DFT results

Calculations on SbAsTe3 (Pm) (Pm order with 50% unlike pairs) with Hartree-Fock (remark: doubtful: it includes the strain energy of another functional's geometry) yield an energy relative to the P21/m order of -13.15 meV/atom.